Simulation summary

Within PBEsol, a Zr_Y center in YScF₆ (space group #225) (1 out of 4) is found to have a substitutional energy of 3.23 eV.

A Ga_Si center (site 2 of 3) in SiO₂ (space group #5) (1 out of 8) was studied in MACE-MPA-0 (machine-learned potential), where its substitutional energy equals 4.54 eV.